First-principles data

- HBr adsorbed on the bare (110) facet of Mo, coverage 0.89 per nm², intact: vdW-DF2 (remark: at best metastable, as a reacted form is lower in r2SCAN+rVV10) shortest bond from adsorbate Br to surface Mo 3.01 Å